Computed values

Within PBEsol ΔSCF on r2SCAN geometries, a Ta atom (bonded to 6 N at 2.17 to 2.38 Å and 1 Ta at 2.82 Å; 4.3 Å into the electrode from the electrode's outer plane) in a stack of monoclinic HfO2(001) film with TaN(001) top and bottom electrodes (remark: atoms' shifts narrowly missed their lab check; one small model of the interface; the stack has a lower, rebuilt form) is found to have a Ta 4f core-level shift relative to the free TaF5 molecule (solid BE from EF, molecular BE from E_vac) of -11.45 eV, a Ta 4f core-level shift relative to the mean binding energy inside the electrode of 0.06 eV, a Ta 4f XPS shift (initial-state part, referenced to the average peak position inside the electrode) of 0.06 eV and a screening part of the Ta 4f XPS chemical shift, measured from the mean peak position inside the electrode of 0.00 eV.